## ordered Sn0.25Si0.25Ge0.5 (Pm)
optB86b-vdW results
remark: doubtful: it includes the strain energy of another functional's geometry
energy measured from that of the Pm ordering with an unlike-pair fraction of 56%: 11.90 meV per atom